Simulation summary

crystal	symmetry	functional	remark	result
BaZrCl6	R-3	r²SCAN+rVV10	-	average volume per atom 30 Å³ per atom
CdI2-type titanium(IV) telluride	-	r²SCAN+rVV10	-	integrated solar absorptance A_sol of an optically flat surface 55 %; quasi-static Q_LSPR (−ε_1/ε_2) at 633 nm 0.00; spectral reflectance at 633 nm 33 %; daylight transmittance at a film thickness of 10 nm 44 %; polarization contrast in reflectance at 633 nm 0 points; mean interband contribution to Im ε between 800 and 2500 nm 21.7
BiK	P21/c, monoclinic	r²SCAN+rVV10	-	average volume per atom 40 Å³ per atom
As2Sr	Pmmn, orthorhombic	a learned potential, on a structure that the potential relaxed and DFT didn't	-	volume after relaxation with a machine-learning interatomic potential instead of DFT 27.39 Å³ per atom; energy of formation ΔE_f from a machine-learned interatomic potential at the geometry optimized with that potential rather than DFT -0.789 eV atom⁻¹; MLIP energy above competing phases (MLIP-relaxed structure, no DFT relaxation) 106 meV atom⁻¹
Be2HZr	P-6m2, hexagonal	r²SCAN	-	magnetization M 0.0 μB/atom
Ni2SbTe2	P63/mmc, hexagonal	r²SCAN, from the optical spectrum	-	intraband plasma energy ħω_p 3.42 eV
Ruddlesden-Popper Sr2HfO4	I4/mmm	HSE	-	average volume per atom 15 Å³ per atom
As4CaLi4Sr3	P63mc, hexagonal	r²SCAN+rVV10	without LO-TO splitting	highest-frequency Γ mode without LO–TO splitting 437 cm⁻¹
B2NaO6Sb	R-3c, rhombohedral	r²SCAN	-	magnetization M 0.0 μB/atom
Hg4O	Pmma, orthorhombic	r²SCAN+rVV10	-	average volume per atom 23 Å³ per atom
Br2F2Hf	I4/mmm, tetragonal	r²SCAN+D4	-	average volume per atom 26 Å³ per atom
CaO6SrZr2	Pmc21, orthorhombic	r²SCAN	-	computed bandgap 4.4 eV